First-principles data

CC(CF3)O(ads) → CF3CO(ads) + C(ads) on Ir(211) by rev-vdW-DF2 -> length of the breaking C-C bond at the TS 2.24 Å, magnitude of the imaginary frequency at the transition state in the rigid-slab approximation 290 1/cm, Bader charge on the adsorbate in the transition state (net) -0.87 e, zero-point vibrational energy correction to the forward reaction barrier -0.05 eV
amorphous InGaZnO_x (In/Ga/Zn molar ratio 2/1/1), Zn atom (neighbours O at 1.89, 1.96, 1.97 and 2.04 Å; nearest metal In at 3.05 Å), melt-quench model no. 7, without defects by r²SCAN (remark: not checked against measurements; a learned potential made the glass) -> initial-state ΔBE(Zn 1s) vs. the Zn mean in the defect-free film -0.38 eV